Compound	Space group	System	Method	Remark	Result
Sr2PdSe	No. 166	-	PET-OMat-S (machine-learned potential)	-	softest optical mode frequency at q = 0 (negative if unstable) 77.44 cm⁻¹; mean κ_lat (T = 300 K) 2.302 W/mK; lattice contribution to the thermal conductivity normal to the c axis at 300 K 2.110 W/mK; κ_L,c(300 K) 2.686 W/mK; lattice thermal conductivity (κ_xx + κ_yy + κ_zz)/3 at 300 K with one isotope per element 2.333 W/mK
In2GaN3	No. 164	-	GLLB-SC	-	directionally averaged hole effective mass (harmonic mean) 0.676 m_0
ordered In0.25Al0.75P	No. 156	-	GFN1-xTB (tight binding)	-	average volume per atom 22.7 Å³/atom
Pt3TeSSe4	P3m1	+1% biaxial strain in the (0001) plane	r2SCAN+D3(BJ)	-	theoretical band-gap energy 0.00 eV
VTiTaO6	P42nm	-	HSE	-	theoretical band-gap energy 2.50 eV
Ag2InGaTe4	I-42m	-	rSCAN	doubtful: it includes the strain energy of another functional's geometry	enthalpy of formation -0.34 eV per atom
SbB4P3As2	No. 160	at 6 GPa	GFN1-xTB (tight binding)	-	average volume per atom 13.6 Å³/atom
zincite (zinc monoxide)	-	biaxially strained by -0.75% in the (10-10) plane	AM05	-	strain-induced change in total energy 0.885 meV/atom; avg. in-plane stress (+ = tension) -1.407 GPa
Na2AlF5	No. 123	-	MS0	-	average volume per atom 13.2 Å³/atom
YRu2Ga2B	No. 123	-	vdW-DF3-opt1	-	enthalpy of formation -0.60 eV per atom
Ba2MgInAu4Zn4	No. 12	-	r2SCAN+rVV10	-	enthalpy of formation -0.49 eV per atom
Rb2HfFBr5	I4mm	-	r2SCAN+D3(BJ)	doubtful	directionally averaged hole effective mass (harmonic mean) 0.963 m_0
LiZrRhSi	F-43m	-	BEEF-vdW	-	average volume per atom 14.8 Å³/atom
Sr2CaAl	P4mm	-	vdW-DF-C09	-	density of states within about 0.2 eV of the Fermi energy 1.023 states/eV per atom; mean magnitude of the group velocity on the Fermi surface 3.117 10⁵ m/s
ZnSe (zinc monoselenide)	No. 160	+2% (0001) biaxial strain, out-of-plane dimension fixed	HSE	-	average distance from each atom to its closest neighbor 2.491 Å; d_min(Se–first shell) 2.489 Å; longest Se bond length in the first coordination shell 2.507 Å
NbCu2	P6/mmm	-	GGA-PBEsol	-	incompressibility 185 GPa